Computed values

HSE06 on r2SCAN geometries predicts that an O atom (bonded to 4 In; 3.06 Å from the defect) (the higher in coupling of 2 such) at an O vacancy holding two H (charge 0; as two H on metals; the missing O was bonded to 4 In; nearest metals In at 2.1 Å, In at 2.4 Å, In at 2.7 Å, In at 2.8 Å and In at 3.5 Å) in In2O3 with an amorphous structure (remark: such values missed their lab check; a learned potential made the glass; includes a lasting rearrangement of the glass) has a ¹⁷O quadrupolar coupling constant C_Q of 2.58 MHz.
LAK on r2SCAN geometries predicts that an O atom (bonded to 2 Ga and 1 Zn; 2.62 Å from the defect) at an O vacancy holding two H (charge +2; as one H on metal and a hydroxyl; the missing O was bonded to 1 In and 2 Ga; nearest metals Ga at 1.9 Å, Ga at 2.1 Å, In at 2.3 Å, Zn at 2.9 Å and Zn at 3.1 Å) in amorphous InGaZnO4 (remark: such values missed their lab check; a learned potential made the glass; includes a lasting rearrangement of the glass) has a ¹⁷O quadrupolar coupling constant C_Q of 4.32 MHz.